DFT results

According to r2SCAN meta-GGA, lithium europium tetraphosphate in C2/c, monoclinic has an average volume per atom of 12.6 Å³/atom.
At the r2SCAN+rVV10 level, Y6AsTe3S2 in C2/m, monoclinic shows a shortest Y–S distance of 2.76 Å, a shortest Y–As distance of 2.80 Å and a shortest Y–Te distance of 3.10 Å.
According to r2SCAN meta-GGA, Dy5Si3C in P63/mcm, hexagonal has a D(E_F) of 0.73 per eV per atom.
According to r2SCAN meta-GGA, Nb2RuAu in I4/mmm, tetragonal has a magnitude of the Ru quadrupole coupling constant of 18.4 MHz and a highest Ru NQR frequency of 5.51 MHz.